Calculated properties

r²SCAN ΔSCF on r²SCAN+rVV10 geometries gives an S atom (bonded to H and C, and to Ti of the surface) of intact adsorbed MeSH on clean anatase TiO2(101) (coverage = 0.86/nm2) (remark: its lab check passed, but had no case like this) a S 2p3/2 binding energy (referenced to the vacuum level of the adsorbate-free surface, calibrated to one measured line) of 169.25 eV. r²SCAN ΔSCF on r²SCAN+rVV10 geometries predicts that an S atom (in SH; bonded to H, and to La of the surface; accepting 5 H bonds from O) of reacted H2S (split into SH (on La) and H (on O)) on hydroxylated hexagonal La2O3(0001) (10.0 OH/nm²) (coverage = 0.83/nm2) (remark: its lab check passed, but had no case like this; one of several forms of this termination; the surface is metastable, as it has a lower form; other products may be lower; a little less sure, as it converged slowly) has a S 2p3/2 binding energy (referenced to the vacuum level of the adsorbate-free surface, calibrated to one measured line) of 164.79 eV. r²SCAN ΔSCF on HSE06 geometries gives an added S atom (bonded to 1 Si at 2.06 Å and 1 Ge at 2.31 Å with an angle of 96°; 0.1 Å into the Si0.75Ge0.25 from the Si0.75Ge0.25/SiO2 interface at the channel's upper face) at a Si dangling bond (backed by one Ge, one O and one Si) with added S (charge +1; at the Si0.75Ge0.25/SiO2 interface at the channel's upper face) in a stack of HfO2/SiO2/strained-Si0.75Ge0.25(001) stack (Si in-plane lattice parameter) (remark: atoms' shifts narrowly missed their lab check; one small model of the interface; the alloy is an ordered stand-in; the defect has rebonded away from its first site) a S 2p3/2 BE referenced to the Si0.75Ge0.25 VBM (calibrated to a single experimental peak) of 162.00 eV.